DFT results

[PBEsol on r²SCAN geometries] Al2O3, O primary knock-on atom (PKA), corundum-type, 4-fold Al coordination, 190-atom cell, T = 0 K, single 32.6 eV recoil event along [1 -0.64 -0.36 -0.5], 54° from the vector to a bonded neighbor, aimed to pass 0.7 Å from the O atom 2.6 Å ahead (remark: not checked against measurements): excess energy of the relaxed damaged cell over the undamaged cell = 10.60 eV
[r²SCAN ΔSCF on r²SCAN+rVV10 geometries] structurally distorted (100)-oriented cubic TaN with a bare surface, surface Ta atom (bonded to 5 N, and to F of the adsorbate; 0.5 Å below the adsorbate-free surface's top heavy atom; one of 2 alike) beside reacted NF3 (split into N (on Ta) and 3 × F (on Ta)), areal coverage of 0.65 per square nanometer (remark: its lab check passed, but had no case like this; the thin slab distorts; the surface is metastable, as it has a lower form; the slab is probably too thin, so it may be 0.4 eV off; its calibration, in a metal, may not carry over; other products may be lower): Ta 4f7/2 BE (vs. EF, one-point calibration to experiment) = 24.34 eV
[DFT (PBEsol)] Zn5 cluster on H-terminated Si(111) (one H per top Si atom), lowest-energy isomer identified, without surface reaction (remark: the same calculation in r2SCAN+rVV10 missed its lab check): −E_form per atom of the adsorbed cluster, relative to isolated adatoms (positive = stable) = 0.36 eV, reaction energy for cluster(N) → cluster(N−1) + isolated adatom, all adsorbed = 0.37 eV, energy per metal atom referenced to the bulk phase of the metal = 1.15 eV, per-atom atomization energy of the supported cluster, to free atoms and the bare surface = 0.44 eV, energy required to break up into separate 3- and 2-atom clusters on the surface = 0.85 eV
[DD-r²SCAN] 4H-SiC, Au_{Si}, hexagonal Si site, spin moment 2 μB in charge state -1 and 1 μB in charge state -2: (2-/-) CTL above the VBM = 2.31 eV, (2-/-) CTL below the CBM = 1.19 eV
[HSE06 on r²SCAN geometries] amorphous In-Ga-Zn oxide (In:Ga:Zn = 1:1:2), Zn atom (bonded to 4 O; 3.18 Å from the defect) at an O vacancy (charge +2; the missing O was bonded to 2 In and 2 Zn; nearest metals In at 2.0 Å, Zn at 2.4 Å, In at 2.5 Å, Zn at 3.2 Å and Zn at 3.3 Å) (remark: such values missed their lab check; a learned potential made the glass; includes a lasting rearrangement of the glass): QCC C_Q for Zn-67 = -10.8 MHz
[LAK on r²SCAN geometries] underdense amorphous InGaZnO4 of density 4.75 g/cm³, O atom (neighbours Ga at 1.85 Å (which has 4 O), Ga at 1.86 Å (4 O), Zn at 1.90 Å (3 O); 2.54 Å from the defect) at interstitial H (charge 0; as H on metal; nearest metals Zn at 1.7 Å, In at 2.6 Å, In at 2.8 Å, In at 3.0 Å and Ga at 3.2 Å) (remark: a learned potential made the glass; the structure isn't a minimum in HSE06; this form is never the stable one in HSE06): s-orbital spin population in the atom's PAW sphere = 0.003 electrons, p contribution to the atom's net spin in its projector augmented-wave (PAW) sphere = 0.091 electrons
[r2SCAN meta-GGA] H interstitial near the o-Hf0.5Zr0.5O2(100)/a-SiO2 interface, 4.1 Å into the orthorhombic Hf0.5Zr0.5O2 from interface 1, bonded to 1 O at charge +1, bonded to 1 Hf + 1 Zr at charge -1 (remark: one site in one model; the H stays a proton, with its electrons on the stack's own atoms; the same calculation in HSE06 missed its lab check): U_eff = E(q+1) + E(q−1) − 2E(q) at q = 0 = -2.53 eV
[RPBE at r²SCAN's lattice] diamond (C), Si_{C}–H_{i}, charge state +1, C1 symmetry: average distance between the defect H and its 2 neighbouring C atoms in a supercell of 96 lattice sites sampled at a single k-point = 1.146 Å
[optB88-vdW//rev-vdW-DF2] CH3CH* dissociation into CH3* and CH* on Ru(0001) (remark: not checked against measurements): energy of reaction with all species adsorbed separately = -0.43 eV
[ωB97M-V//ωB97X-D3(BJ)] gas-phase dissociative electron attachment e⁻ + Mo(PhEt)2 → Mo(PhEt)⁻ + PhEt, PhEt: ethylbenzene (remark: not checked against measurements): thermodynamic threshold energy at 0 K = 3.14 eV
[r²SCAN with a full core hole] a-In–Ga–Zn–O with cation ratio In:Ga:Zn = 2:1:1, O atom (of a hydroxyl; neighbours In at 2.18 Å (which has 5 O), In at 2.28 Å (6 O), In at 2.38 Å (5 O); H at 0.977 Å; 0.98 Å from the defect) at interstitial H (charge +1; as a hydroxyl; nearest metals In at 2.6 Å, Ga at 2.6 Å, In at 2.7 Å, Ga at 2.8 Å and In at 2.8 Å) (remark: such values missed their lab check; a learned potential made the glass): O K-edge XAS onset shift vs. the same atom in the defect-free structure = 2.37 eV, O K-edge XANES centroid shift (same atom, with defect minus without) = 1.03 eV
[r²SCAN+rVV10 with PBEsol's Born charges and ε∞] rock-salt-structured MgO with Mg-site Be substitution (1 in 16 f.u.), (111) film at +1% biaxial strain, space group Cm, pseudocubic axes a ≤ b ≤ c, single domain at 0 K and fixed strain (remark: not checked against measurements; r2SCAN+rVV10 misses the rise in permittivity seen in real (Be,Mg)O films): out-of-plane dielectric constant between fields of ±1 MV/cm = 9.95, through-thickness polarization induced by a 1 MV/cm field = 0.79 μC cm⁻², stored energy density U (E = 1 MV/cm, out of plane) = 0.40 J/cm³